Calculated properties

Mo(110)-(2×1)-O surface, 0.5 ML O in threefold hollows, band of the antisymmetric Mo-N stretch of NH2 bonded to two Mo (one mode per cell) at the reacting site after the step NH3 → NH2* + H* (NH3 dissociates at a bond to H), lateral cell size 1.1 nm² / rev-vdW-DF2 (remark: the product may have lower forms) / average length of the stretching bonds: 2.170 angstrom